First-principles data

At the LDA level, trigonal Cu4Ag5 (space group P31m, trigonal) shows a DOS within ~0.2 eV of E_F of 0.249 states/eV per atom.

At the GGA-PBEsol level, the (010) triclinic NbCuO3 surface (space group P-1, triclinic) (d_slab = 18.0 Å) shows an E_vac − E_CBM of 4.31 eV.

At the r²SCAN level, a neutral vacancy on the Zr sublattice (site 1 of 2) in tetragonal Zr3Hf2N5 (space group I4/mmm, tetragonal) (50-atom host supercell, chemical potentials taken from the elemental phases) shows an E_form of 2.13 eV.

At the r²SCAN level, the (10-10) hexagonal HfN surface (space group P63/mmc, hexagonal) (d_slab = 13.5 Å) shows an average nearest-neighbor distance ⟨d_NN⟩ of 2.232 angstrom, a separation of the film's two opposite outermost atomic planes of 12.27 angstrom and a shortest nearest-neighbor distance of 2.177 angstrom.

According to MACE-MPA-0 (machine-learned potential), the (010) orthorhombic Zn3Sr2O5 surface (space group Immm, orthorhombic) (d_slab = 8.4 Å) has an E_surf of 0.67 J/m2.

At the LDA level, the (010) orthorhombic Zn3Ca2Ge surface (space group Pmc21, orthorhombic) (d_slab = 7.7 Å) (remark: doubtful) shows a DOS within ~0.2 eV of E_F of 0.543 states/eV per atom.

According to GGA-PBEsol, the (100) tetragonal RuCoYGe2 surface (space group I-4m2, tetragonal) (d_slab = 10.1 Å) has a workfunction of 4.45 eV.

According to GGA-PBEsol, a film with its surfaces parallel to the (110) planes of Al5NiCo2Ir2 (thickness ≈ 8 Å, indexed as {101} in the underlying tetragonal cell, Ag substituted for the outermost Al) has an average nearest-neighbor distance ⟨d_NN⟩ of 2.450 angstrom, a geometric thickness (center to center of the outermost atoms) of 7.808 angstrom and a substituent–host NN distance in the slab of 2.575 angstrom.